First-principles data

compound	space group	system	functional	remark	result
KGe3P3	Pmc2_1	-	r²SCAN+rVV10	-	average volume per atom 25 Å^3/atom
Li2SbAsTe4	R-3m	-	r2SCAN	-	ε_inf 18.92
wurtzite gallium mononitride	-	temperature: 300, carriers: holes, doping: 18	r2SCAN	-	relative contribution of polar optical phonons to hole scattering in the pure crystal at 300 K 63 %; electrical conductivity at 300 K and a hole concentration of 10¹⁸ cm⁻³ (AMSET) 7.00 S/cm; valence-band deformation potential 2.0 eV; ε∞ (AMSET input) 5.4; low-frequency dielectric constant used as input to AMSET 9.9; effective POP energy 91 meV
PbCr2Se4	P2/m	-	r2SCAN	-	total magnetic moment per atom 0.9 μB per atom
BaIr	P6_3/mmc	wavelength: 633, thickness: 10	r²SCAN+rVV10, for the best-conducting or the mean polarisation	-	energy of the first plasmon for the polarisation of highest conductivity or averaged over polarisations 8.93 eV
LiNiN	P4/mmm	-	r²SCAN+rVV10	-	flat-surface absorptance averaged over the solar spectrum 48 %; Q_LSP (−ε′/ε″) at 633 nm 1.18; 633 nm reflectivity 50 %; visible light transmittance of a film 10 nm thick 49 %; reflectance difference between polarizations at 633 nm 55 points
YCo2B2C	I4/mmm	-	linear response in PBEsol	-	EPC constant λ 0.28
LiBeBN2	Pmm2	-	HSE06	-	calculated Eg (direct) 4.00 eV
Li3MoF5	Cm	-	r²SCAN+U	-	formation energy from the elements -2.7 eV/atom
BeH2 (beryllium dihydride)	I-42d	(101) surface, another cut	r2SCAN	may be polar	γ_surf 1.6 J m-2
Rh2TlP2	I4/mmm	-	r2SCAN	-	calculated electronic band gap 0.0 eV
Cu3Au-type PaIr3	-	-	PBEsol	-	calculated density 20.38 g/cc; electronic density of states at the Fermi level N(EF) 0.44 per eV per atom